Computed values

Crystal	Space group	Case	Method	Remark	Result
HfTa2Te6	C2/m	-	optPBE-vdW	-	mean atomic volume 29.4 Å3/atom
RbKN6	I422	-	HSEsol	-	average electron effective mass 1.05 m₀
Ba6Au3AsP2	Immm	-	rSCAN	doubtful: it includes the strain energy of another functional's geometry	formation enthalpy -1.06 eV/atom
H2InCl5	P1	-	rev-vdW-DF2	-	length of lattice vector a 5.152 Å; lattice parameter b 6.478 Å; cell parameter along the c axis 6.676 Å; mass density 2.571 g/cm³; average nearest-neighbor distance ⟨dNN⟩ 1.778 Å; mean In–neighbor distance (4 nearest neighbors) 2.421 Å
YSi2	P6/mmm	Sn substituting for Si, 1 in 16	N12	-	average DOS within approximately ±0.4 eV of the Fermi level 0.512 states/eV per atom
RhPtPd6	P4/mmm	-	AM05	-	average DOS within approximately ±0.4 eV of the Fermi level 1.702 states/eV per atom
chalcopyrite BeCN2	I-42d	-	hybrid DFT (HSE06)	-	average electron effective mass 0.37 m₀
(101)-oriented Co2Pt2Ni3 surface	I4/mmm	7.8 Å thick	DFT (r2SCAN)	-	average DOS within approximately ±0.2 eV of the Fermi level 1.049 states/eV per atom; spin polarization ratio near the Fermi energy -57.87 %; maximum local spin moment 2.118 Bohr magnetons
NaZnSeH	R-3m	-	DD-RSH-CAM	-	calculated maximum gap around the Fermi energy 4.207 eV; calculated HOMO-LUMO energy gap ΔEHL 4.207 eV
Cu3AgBi2O8	P-1	-	SevenNet-0 (machine-learned potential)	-	arithmetic mean of the Voigt and Reuss shear moduli 36.49 GPa; Young's modulus (Voigt–Reuss–Hill average) 99.67 GPa; maximum phonon frequency at Γ (simulation cell) 524.5 cm^-1; energy of mixing ΔE_mix (reference states: Cu2BiO4 and Ag2BiO4, both in space group I41/a) 12.79 meV/atom; Hill-averaged Poisson ratio 0.366; longitudinal wave velocity of the polycrystalline aggregate 4.612 km/s
Ru5CoAl6	P4/mmm	neutral Co_Ru (site 2 of 3), supercell size: 24 atoms, reference: pure elements	DFT (r2SCAN)	-	ΔEf 0.49 eV
Lu2Ni2In	P4/mbm	(100) surface, 7.2 Å film	DFT (r2SCAN)	-	average nearest-neighbor distance ⟨dNN⟩ 2.597 Å; geometric slab thickness excluding atomic radii 5.929 Å; separation of the closest pair of atoms 2.499 Å
LaPdSi	P63/mmc	(11-20) surface, 8.4 Å film	r2SCAN+rVV10+SOC	-	surface energy σ 1.56 J m⁻²
(11-20)-oriented ZnHfN2 surface	R-3m	5.0 Å thick	DFT (r2SCAN)	-	ionization potential (IP) 4.11 eV
SrCuBi	P-6m2	-	DFT-PBEsol	-	average DOS within approximately ±0.4 eV of the Fermi level 0.280 states/eV per atom
(110)-oriented Ta5WMo4 surface	P4/mmm	9.0 Å thick	hybrid DFT (HSE06)	doubtful: it includes the strain energy of another functional's geometry	surface energy σ 3.00 J m⁻²
(111)-oriented Ti6Sn2O surface	Fm-3m	9.5 Å thick	PBEsol+DMFT	-	calculated electronic band gap 0.00 eV
Ba3Sr	-	(001) film, ≈14-Å-thick layer, film plane {110} in the underlying cubic frame, outermost Ba exchanged for Hg	hybrid DFT (HSE06)	doubtful: this k-mesh is coarse for a metal	workfunction 2.61 eV
Y3CoTe	P21/m	-	SG4	-	average DOS within approximately ±0.2 eV of the Fermi level 0.762 states/eV per atom
Ga3Al3PAs5	P1	neutral Al interstitial, 24-atom cell	hybrid DFT (HSE06)	-	calculated maximum gap around the Fermi energy 0.720 eV; calculated HOMO-LUMO energy gap ΔEHL 0.000 eV
MgIn12Sn3	P4/mmm	neutral Mg_In (site 4 of 5), supercell of 32 atoms	BLYP	-	average DOS within approximately ±0.4 eV of the Fermi level 0.444 states/eV per atom
Sr2PdIn2	C2/m	-	PET-MAD-S 1.6 (machine-learned potential)	-	frequency of the lowest Γ-point optical mode (negative values denote imaginary frequencies) 47.70 cm^-1
Ta3MoN4	P2/m	B_N (next to 1 Mo and 5 Ta), substitution level 1/16	hybrid DFT (HSE06)	-	average DOS within approximately ±0.4 eV of the Fermi level 0.251 states/eV per atom
TiSn3S4Te4	C2	Nb_Sn (next to 2 S and 4 Te), substitution level 1/6	hybrid DFT (HSE06)	-	average DOS within approximately ±0.4 eV of the Fermi level 0.225 states/eV per atom
SrMg2Ir2	I4/mmm	-	DFT-PBEsol	-	formation enthalpy -0.17 eV/atom
SrCa2O3	P-3m1	-	rigid-ion Morse (force field)	-	incompressibility 103 GPa
Ca3SnSe4	-	(110) film, film thickness ~12 Å, {100}-oriented with respect to the parent cubic axes	DFT-PBEsol	-	E_vac − E_CBM 2.76 eV
(001)-oriented LiCrGe2O6 surface	C2/c	10.2 Å thick	HSE12	-	ionization potential (IP) 7.51 eV
(001)-oriented Pt2NiCu3 surface	I41/amd	5.5 Å thick	optPBE-vdW	-	workfunction 5.43 eV
MgHgS2	Cm	-	DFT-PBEsol	-	mean atomic volume 23.9 Å3/atom
YGa6	P4/nbm	-	hybrid DFT (HSE06)	-	average DOS within approximately ±0.4 eV of the Fermi level 0.162 states/eV per atom
CdHg4Te5	I-4	-	PBEsol+D3	-	elastic constant C33 59.18 GPa; elastic constant C44 18.01 GPa; Hill-averaged Poisson ratio 0.389